First-principles data

r2SCAN meta-GGA gives Pd3Ge [I4/mcm, tetragonal] a magnetic moment of 0.00 μB/atom.
r2SCAN meta-GGA gives La4NiZr2N7 [Immm, orthorhombic] a highest magnetic moment on any atom of 0.69 μ_B, a magnetization of 0.05 T, an unsigned degree of spin polarisation at EF of 100 % and a magnetic energy difference ΔE = E_other − EFM (lowest-energy other order) of 4 meV per magnetic atom.
r2SCAN meta-GGA gives Ga5Ge2 [Cmce, orthorhombic] a volumetric mass density of 5.75 g/cc, an E_compound − E_competing phases of 52 meV per atom, a cohesive energy (E_coh) of 3.08 eV atom⁻¹ and a Fermi-level density of states of 0.19 per eV per atom.
HSE06 fit to orders, Monte Carlo predicts that Mn6TeO12 [R-3, rhombohedral] (transition: Curie) has a HSE06 Curie temperature by total-energy mapping of 92 K.